With r2SCAN+rVV10//rev-vdW-DF2, we obtain for *CH₃CHCH₂ → *CH₂CHCH₂ + *H on CO*-precovered Ir(211), 7.3 CO* nm⁻² (1.09 nm² surface supercell) (remark: the same calculation in rev-vdW-DF2 missed its lab check on clean surfaces' barriers; the layer has a lower arrangement that the search missed; the barrier may be too high, as the path starts above the reactants' lowest state; the layer rearranges into a higher form than its reference, and a lower one may exist) a ΔΔE_TS (covered − clean, each vs. gas phase) of 0.82 eV.